Calculated properties

vdW-DF-C09 gives a (0001) thin film of Mo2Ta5 (approx. thickness: 13 Å, orientation: {111} (parent cubic basis), substitution: Nb for outermost Ta) a D(E) averaged from about 0.2 eV below to about 0.2 eV above E_F of 1.073 states/eV per atom.
HLE17 predicts that Ti substituting for V in Rb2LiVS4 in Fddd (1 in 4) (remark: doubtful) has a total spin magnetic moment of the cell of 1 μB.
TM gives CdPb4S5 in I4/m (remark: doubtful: it includes the strain energy of another functional's geometry) a formation energy of -0.6 eV atom⁻¹.
rev-vdW-DF2 predicts that a (010) thin film of CuAl2 (approx. thickness: 8 Å, orientation: {110} (parent cubic basis), substitution: Ni for outermost Cu) has a D(E) averaged from about 0.2 eV below to about 0.2 eV above E_F of 0.365 states/eV per atom.
r2SCAN gives a (11-20)-oriented ScMgS2 surface in R-3m (9.0 Å thick film) a vacuum work function of 3.0 eV.
r2SCAN predicts that substitutional Re on the vanadium site (Re_V) in trizinc divanadate in Cmce (substituted fraction x = 1/4) has a unit-cell parameter a of 6.077 angstrom, a unit cell dimension b of 11.64 angstrom, a lattice constant c of 8.290 angstrom, an average distance from the dopant site to its 4 nearest neighbors of 1.845 angstrom and a change in cell volume per atom of 1.837 %.
PBEsol gives UV2O6 in C2/m (remark: doubtful) a D(E) averaged from about 0.4 eV below to about 0.4 eV above E_F of 0.905 states/eV per atom and a spin polarization P close to the Fermi level of 94.62 %.
r2SCAN gives Mg4SiGe in P4/mmm a modulus of rigidity (Hill average) of 50.86 GPa, a Hill-averaged Young's modulus of 118.0 GPa, a mixing energy relative to Mg2Ge and Mg2Si in the Fm-3m structure of -0.059 meV atom⁻¹, a polycrystalline Poisson's ratio ν (Hill average) of 0.160, a longitudinal wave velocity of the polycrystalline aggregate of 6.983 km/s and a polycrystalline shear wave velocity of 4.441 km/s.
HSE06 predicts that Tl3K2RbI6 in C2/m has a direction-averaged hole mass m_h (harmonic mean) of 1.200 m_0 and a mixing energy relative to RbTlI2 and KTlI2 in the R-3m structure of 0.832 meV atom⁻¹.
PBEsol predicts that a (110)-oriented Ru2Y4Mg3 surface in P2/m (13.6 Å thick film) has a surface energy per unit area of 1.3 J/m².
r2SCAN predicts that substitutional Co on the Cu site (Co_Cu) (site 1 of 2) in Y-124 in Cmmm (with 12.5% cobalt) has a spin polarization P close to the Fermi level of -13.48 % and a maximum site-projected spin moment of 1.749 μB.
GAM predicts that Hg3AgScY in P1 (remark: doubtful: the cells may differ in a second way, such as a distortion that only some of them made, so their differences needn't come from the stated change) has a D(E) averaged from about 0.4 eV below to about 0.4 eV above E_F of 0.580 states/eV per atom.
r2SCAN gives a (001)-oriented WRh2O6 surface in P42/mnm (13.5 Å thick film) a surface energy per unit area of 1.7 J/m².
PET-OMat-S (machine-learned potential) gives Sn substituting for Ge in NaGeSbO5 in C2/c (1 in 6) a substitution energy of 1.1 eV.
PBEsol gives a (110)-oriented potassium astatide surface in Fm-3m (12.7 Å thick film) an electron affinity of 2.3 eV.
TM gives Ge substituting for Ni in HfNi2Si2 in I4/mmm (1 in 10) (remark: doubtful: it includes the strain energy of another functional's geometry) a substitution energy of 2.0 eV.